Simulation summary

ordered CoGe0.5Si0.5 (No. 123) | PBE | crystallographic density Dx 7.762 g cm⁻³ | mean nearest-neighbour distance 2.476 Å | length of lattice vector a 4.047 Å | cell length c 2.855 Å | Co-site bond length averaged over the 8 nearest neighbours 2.476 Å
Ti5Al3N8 (No. 12) | r2SCAN | crystallographic density Dx 4.931 g cm⁻³ | mean nearest-neighbour distance 2.047 Å | length of lattice vector a 10.30 Å | unit cell dimension b 5.868 Å | cell length c 5.100 Å | angle β between the conventional lattice vectors a and c 109.2 deg
Ni3AgAl4 (Cmmm) | PBEsol | crystallographic density Dx 6.397 g cm⁻³ | mean nearest-neighbour distance 2.519 Å | length of lattice vector a 6.022 Å | unit cell dimension b 11.80 Å | cell length c 2.863 Å | Al-site bond length averaged over the 12 nearest neighbours 2.637 Å
ScIn2AlN4 (Pmm2) | PBE | crystallographic density Dx 6.408 g cm⁻³ | mean nearest-neighbour distance 2.184 Å